Computed values

When the barium silver copper antimonide Ba2AgCuSb2 in P-6m2 is calculated with r2SCAN, the lowest zone-center optical phonon frequency (negative if imaginary) is 58.58 cm-1.

We ran PBEsol on LiZrIrPb in F-43m and found that its lowest zone-center optical phonon frequency (negative if imaginary) is 135.2 cm-1, its average lattice thermal conductivity at 300 K is 7.416 W/mK, its isotopically pure lattice thermal conductivity κ_pure at 300 K, averaged over x, y and z is 7.503 W/mK, its orientationally averaged electronic relative permittivity εr,∞ is 18.89, its mean long-wavelength refractive index is 4.347 and its birefringence Δn (ne − no) is 0.000.

When tantalum monophosphide in I41md is calculated with SevenNet-l3i5 (machine-learned potential), the lowest zone-center optical phonon frequency (negative if imaginary) is 112.3 cm-1.

When InAl2NAs2 in Imm2 (-0.75% biaxial strain in the (100) plane) is calculated with HSE06, the lowest zone-center optical phonon frequency (negative if imaginary) is 104.7 cm-1.

We ran r2SCAN on Sn2CGe in P63mc (-1.2% biaxial strain in the (10-10) plane) and found that its lowest zone-center optical phonon frequency (negative if imaginary) is 38.24 cm-1.

When TaNbCo6Al4 intermetallic in I4/mmm (-0.75% biaxial strain in the (001) plane) is calculated with PBEsol, the lowest zone-center optical phonon frequency (negative if imaginary) is 104.2 cm-1.

When the cadmium beryllium zinc oxide CdBeZn2O4 in I-42m is calculated with r2SCAN, the lowest zone-center optical phonon frequency (negative if imaginary) is 120.1 cm-1.

When MgZnSSe in P-4m2 (+3% biaxial strain in the (001) plane) is calculated with r2SCAN, the lowest zone-center optical phonon frequency (negative if imaginary) is 60.79 cm-1, the orientationally averaged electronic relative permittivity εr,∞ is 4.918, the mean long-wavelength refractive index is 2.218 and the birefringence Δn (ne − no) is -0.062.